[ωB97M-V//r2SCAN+rVV10] Si(100)(2×1)-Cl, one Cl atop each dimer atom, etch step (*Si)SiCl3 → *SiCl + SiCl2(g) (SiCl2 leaving; once the site has reacted with 2 Cl2), 1.18 nm^2 surface supercell (remark: r2SCAN+rVV10 missed its lab check on barriers; includes the strain of a crowded layer): activation barrier = 0.94 eV, reverse barrier (from the adsorbed products) = 0.36 eV, overall barrier (largest rise from any state to a later one, desorption included) = 0.94 eV
[RPBE//rev-vdW-DF2] the reaction PF2* → PF* + F* on Si-terminated Mo3Si(110): activation barrier from the adsorbed reactant = 0.33 eV
[r2SCAN+rVV10] clean amorphous InGaZnO4, surface In atom (bonded to 4 O; 1.1 Å below the surface's top heavy atom) (remark: one small patch, and a learned potential made the glass): shortest bond length In-O = 1.98 Å, longest bond length In-O = 2.29 Å
[ωB97X-D3(BJ)] gaseous GaMe2(NiPr2), name: (diisopropylamido)dimethylgallium: Hirshfeld charge on the Ga atom = 0.49 e, Hirshfeld charge on each methyl ligand = -0.17 e, Hirshfeld charge on the diisopropylamido ligand = -0.17 e
[transition-state theory on rev-vdW-DF2//r2SCAN+rVV10] a-Al2O3 with an OH site density of 7.2 sites/nm², reaction O-H* + InMe3 → O-InMe2* + CH4 (InMe3 = trimethylindium), at a gas pressure of 10 Pa, in a 1.11 nm² simulation cell (remark: this method missed its lab check on sticking probabilities; includes a surface proton's move; one patch of a glass that a learned potential made; the slab has a lower form; with estimated vibrations): log10 of the net rate per site in s⁻¹, ignoring competing reactions (150 °C) = 4.3, log10 of the net rate per site in s⁻¹, ignoring competing reactions (250 °C) = 4.2, log10 of the net rate per site in s⁻¹, ignoring competing reactions (350 °C) = 4.1, log10 of the net rate per site in s⁻¹, ignoring competing reactions (450 °C) = 3.8
[transition-state theory on optB88-vdW//r2SCAN+rVV10] a-SiO2 with an OH site density of 4.1 sites/nm², reaction O-H* + SiH2(NEt2)2 → O-SiH2(NEt2)* + HNEt2 (SiH2(NEt2)2 = bis(diethylamino)silane), at a gas pressure of 10 Pa, in a 1.45 nm² simulation cell (remark: r2SCAN+rVV10 missed its lab check on sticking probabilities; one patch of a glass that a learned potential made; the reference surface relaxed to a lower form; the slab has a lower form): log10 of the net rate per site in s⁻¹, ignoring competing reactions (150 °C) = 4.3, log10 of the net rate per site in s⁻¹, ignoring competing reactions (250 °C) = 4.2, log10 of the net rate per site in s⁻¹, ignoring competing reactions (350 °C) = 3.9, log10 of the net rate per site in s⁻¹, ignoring competing reactions (450 °C) = 3.1
[r²SCAN] amorphous In-Ga-Zn oxide (In:Ga:Zn = 1:3:2), Ga atom (bonded to 4 O; 3.15 Å from the defect) at interstitial H (charge -1; as H on metal; nearest metals In at 1.8 Å, Zn at 2.2 Å, Zn at 2.9 Å, Zn at 2.9 Å and Ga at 3.1 Å) (remark: not checked against measurements; a learned potential made the glass; usually not the lowest form at this charge; includes a lasting rearrangement of the glass; without the cell's charged background, about 0.2 eV higher per unit of positive charge; with the core hole its sign may differ): initial-state Ga 1s binding-energy shift (relative to its element's mean in the defect-free film) = 0.00 eV, initial-state Ga 1s binding-energy shift (relative to the same atom without the defect) = -0.30 eV
[RPBE on rescaled PBEsol geometries] Co (P63/mmc), free-standing 0.87 nm diameter [2-1-10] nanowire, 14 atoms per repeat: largest atomic magnetic moment = 1.84 μB, lowest atomic magnetic moment (negative if opposed to the largest) = 1.66 μB, net sum of the atomic magnetic moments (per 14-atom cell) = 24.82 μB
[optB88-vdW//rev-vdW-DF2] bond scission in SiH2N(C(CH3)(NCH(CH3)2))(CH(CH3)2)* giving iPr-amd* + SiH2* on NiSi(111) with mixed Ni/Si termination, iPr-amd: N,N'-diisopropylacetamidinate (remark: the same calculation in rev-vdW-DF2 missed its lab check): activation barrier from the adsorbed reactant = 0.77 eV
[PBEsol ΔSCF on HSE06 geometries] SiO2 on 4H-SiC(11-20), O atom (bonded to 2 Si at 1.59 Å with an angle of 174°; 3.2 Å from the defect's centre; 2.2 Å into the amorphous SiO2 from the interface) at a Si dangling bond (backed by three C) with added F (charge 0; 0.2 Å into the 4H-SiC from the interface) in a stack (remark: atoms' shifts narrowly missed their lab check; one small model of the interface): core-level O 1s binding-energy shift (relative to the mean line inside the amorphous SiO2 without the defect) = -0.43 eV, initial-state part of the O 1s shift (relative to the mean line inside the amorphous SiO2 without the defect) = -0.13 eV, final-state (screening) part of the O 1s shift (relative to the mean line inside the amorphous SiO2 without the defect) = -0.30 eV
[CCSD(T)//PBE0-D3(BJ)] gas-phase reaction TeCl → Te + Cl (remark: spin-orbit coupling is treated only roughly): bond dissociation enthalpy at 298 K = 249.5 kJ/mol
[ωB97M-V/C-PCM//B3LYP-D4] aqueous Si-Br bond breaking on post-halogen-etch Si (Si(SiH3)3-Br cluster) with H3PO4 as the attacking species, plus 3 explicit H2O, etchant conc. 1 M, proceeding associatively (remark: this method missed its lab check; rough, as its top isn't a saddle): Gibbs energy barrier at 25 °C (largest rise from the reactants or any minimum reached first) = 32.2 kJ/mol, log10 of the Eyring rate per bond in s⁻¹ (25 °C, 1 mol/L of etchant) = 7.1
[PBE0-D3(BJ)/SMD//B3LYP-D4 with 12 explicit outer waters] reaction [Ni(H2O)6]²⁺ + C3H3NS ⇌ [Ni(C3H3NS)(H2O)5]²⁺ + H2O in aqueous solution, ligand, in any protonation state: thiazole (remark: the same calculation in ωB97M-V/SMD missed its lab check; the method's mean absolute error on like measurements is 2.2 log units): log10 of the binding constant at 25 °C = 6.0
[LAK + Boltzmann transport with a constant mean free path] rhombohedral HgIn (No. 166), r²SCAN geometry (remark: the same calculation in r2SCAN missed its lab check): apparent carrier density from the size of the mean Hall coefficient at 295 K = 14.8 ×10²² cm⁻³, Hall mobility at 295 K per nm of mean free path = 0.499 cm²/(V s)
[ωB97X-D3(BJ)] product complex of the gas-phase reaction MoCl5 + Si(OH)(NH2)3 → Mo(OSi(NH2)3)Cl4 + HCl, doublet; second reactant: a molecular model of a silanol on nitride; surface modeled: silicon nitride: Mo-Cl distance (bond that the reaction breaks) = 4.63 Å, Mo-Cl Mayer bond order (bond that the reaction breaks) = 0.00, H-O distance (bond that the reaction breaks) = 2.97 Å, H-O Mayer bond order (bond that the reaction breaks) = 0.00, Mo-O distance (bond that the reaction forms) = 1.82 Å, Mo-O Mayer bond order (bond that the reaction forms) = 1.14
[r2SCAN+rVV10] a 5-atom Au cluster on bare GaAs(110), lowest flat-lying form (remark: may include a change of the surface itself; the flat form isn't level): shortest Au-Au distance within the cluster = 2.64 Å, shortest distance to a surface As atom = 2.40 Å, net Bader charge on the cluster = -0.69 e, net Hirshfeld spin moment on the cluster = 0.0 μB, adhesion energy against the free cluster frozen in this shape (positive if bound) = 6.22 eV
[r2SCAN with half a core hole] amorphous In-Ga-Zn oxide (In:Ga:Zn = 4:1:1), O atom (neighbours In at 2.06 Å (which has 4 O), Ga at 2.14 Å (5 O), In at 2.19 Å (5 O), Zn at 2.28 Å (5 O); 2.59 Å from the defect) at an O vacancy (charge +2; the missing O was bonded to 3 In and 1 Ga; nearest metals In at 2.2 Å, In at 2.4 Å, Ga at 2.6 Å, In at 2.8 Å and In at 3.8 Å) (remark: such values missed their lab check; a learned potential made the glass): shift of the onset of the O K-edge absorption (relative to the same atom without the defect) = -1.23 eV, shift of the centroid of the O K-edge absorption (relative to the same atom without the defect) = -0.56 eV
[r²SCAN] a-GaZnO (Ga:Zn = 1:1), Zn atom (bonded to 4 O; 2.84 Å from the defect) at an O vacancy (charge +2; the missing O was bonded to 2 Ga and 2 Zn; nearest metals Ga at 1.8 Å, Ga at 2.4 Å, Zn at 2.5 Å, Zn at 2.8 Å and Zn at 2.8 Å) (remark: such values missed their lab check; a learned potential made the glass; includes a lasting rearrangement of the glass): quadrupole coupling C_Q of ⁶⁷Zn = -25.7 MHz, field-gradient asymmetry η = 0.57
[r2SCAN-D4//ωB97X-D3(BJ)] the gas-phase ion-pair formation e⁻ + MoOBr → MoBr⁺ + O⁻ + e⁻ (remark: not checked against measurements): thermochemical threshold energy at 0 K = 12.99 eV
[GGA-PBEsol] monoclinic hafnium(IV) oxide (No. 14), baddeleyite-type, a < b < c setting, β = 100°, isotropic in-plane tensile strain in (010), stress-free along the normal (remark: past the first instability in r2SCAN): mean in-plane true stress (at 5% biaxial strain) = 14.3 GPa, mean in-plane true stress (at 6% biaxial strain) = 15.7 GPa, mean in-plane true stress (at 6.6% biaxial strain) = 15.9 GPa, mean in-plane true stress (at 7% biaxial strain) = 15.9 GPa, mean in-plane true stress (at 7.5% biaxial strain) = 15.4 GPa, mean in-plane true stress (at 8% biaxial strain) = 14.5 GPa
[r2SCAN+rVV10//rev-vdW-DF2] SiH2N(C(CH3)(NCH(CH3)2))(CH(CH3)2)* → SiHN(C(CH3)(NCH(CH3)2))(CH(CH3)2)* + H* on the Ni-terminated δ-Ni2Si(100) surface (axes b < a < c) (remark: not checked against measurements): reaction energy (each species adsorbed separately) = -0.04 eV
[harmonic transition-state theory on RPBE//rev-vdW-DF2] loss of one H atom from adsorbed CH3CH2OH to the Cu(111) surface, leaving CH3CHOH* and H* (remark: the reactant is unbound in this method, so this means little): log10 of the forward rate constant in s⁻¹ (200 °C) = -0.8, log10 of the forward rate constant in s⁻¹ (300 °C) = 1.5, log10 of the forward rate constant in s⁻¹ (400 °C) = 3.2
[CCSD(T)//ωB97X-D3(BJ)] the gas-phase dissociative ionization e⁻ + CF2I2 → CFI2⁺ + F + 2 e⁻: thermochemical threshold energy at 0 K = 12.33 eV
[r2SCAN+rVV10] Hf0.5Zr0.5O2:Ti (Pca2₁, Ti on 6.25% of cation sites), uniform cation-plane-crossing switching path through Pbcm (oxygen crosses), (111) film, ε_biax = +2%, one quasirandom Hf15Zr15Ti2O64 cell (remark: not checked against measurements): switching barrier = 158.8 meV per formula unit, energy of the reversed state relative to the start, with the dopants left in place = 3.8 meV per formula unit, spontaneous polarization (half the charge switched along c) = 73.9 μC/cm², spontaneous polarization (normal to the film) = 42.2 μC/cm²
[r2SCAN on r2SCAN+rVV10 geometries] freestanding (011)-oriented ZrO2 thin film 10 cation layers thick, cut from the ferroelectric orthorhombic Pca2_1 phase, without surface passivation, polar axis along [001], surfaces designated by the film's polarization as cut (remark: not checked against measurements): energy of the crystal that it was cut from relative to the bulk monoclinic (P21/c) phase = 50.0 meV per cation
[ωB97M-V//ωB97X-D3(BJ)] the gas-phase dissociation CH3CF3⁺ → CH3CF2⁺ + F, parent molecule: 1,1,1-trifluoroethane (remark: not checked against measurements): dissociation energy at 0 K = 0.84 eV
[HSE] tetragonal Hf2Pd (No. 139), r²SCAN geometry: ballistic conductance per area (across the (001) plane) = 0.576 ×10¹⁵ S/m², ballistic conductance per area (across the (100) plane) = 0.641 ×10¹⁵ S/m², ballistic conductance per area (across the (110) plane) = 0.621 ×10¹⁵ S/m², ballistic conductance per area (across the (101) plane) = 0.636 ×10¹⁵ S/m², ballistic conductance per area (across the (111) plane) = 0.625 ×10¹⁵ S/m²
[r²SCAN] amorphous Ga2O3, O atom (bonded to 3 Ga; 3.69 Å from the defect) at interstitial H (charge +1; as a hydroxyl; nearest metals Ga at 2.3 Å, Ga at 2.3 Å, Ga at 2.8 Å, Ga at 2.8 Å and Ga at 3.2 Å) (remark: not checked against measurements; a learned potential made the glass; without the cell's charged background, about 0.2 eV higher per unit of positive charge; with the core hole its sign may differ): initial-state O 1s binding-energy shift (relative to its element's mean in the defect-free film) = 0.30 eV, initial-state O 1s binding-energy shift (relative to the same atom without the defect) = -0.11 eV
[PBE0-D3(BJ)//ωB97M-V] gas-phase reaction Mo(NMe2)6 → MoH(NMe2)5 + MeN=CH2 (remark: not checked against measurements): activation enthalpy at 298 K (one step) = 236.5 kJ/mol
[r2SCAN+rVV10] NaCl-type ZnO with Cd substituting 8.33% of the cations, no applied stress, one SQS realization with cell contents Zn44Cd4O48: effective coordination number of Zn = 5.9, mean bond length of Zn = 2.133 Å, effective coordination number of Cd = 6.0, mean bond length of Cd = 2.267 Å, effective coordination number of O = 5.9, mean bond length of O = 2.141 Å
[HSE06 on r2SCAN+rVV10 geometries] Y-doped layered hexagonal AlN (41.7% of cation sites, layers held flat), no applied stress, one SQS realization with cell contents Al28Y20N48 (remark: not checked against measurements): energy relative to the wurtzite phase = 150.0 meV per formula unit
[HSE] h-boron nitride, titanium at an interstitial site (Ti(i)), Δμi = 0 for all elements, relative to the elemental phases (remark: a lower state may be missing; a hybrid suits this metal reservoir poorly; not checked against measurements): formation energy with Fermi level in mid gap = 2.33 eV, most stable charge with Fermi level in mid gap = 1 e, formation energy with Fermi level at valence band top (charge +2) = -2.04 eV, formation energy with Fermi level at valence band top (charge +1) = -0.42 eV, formation energy with Fermi level at valence band top (charge 0) = 3.53 eV, formation energy with Fermi level at valence band top (charge -1) = 8.33 eV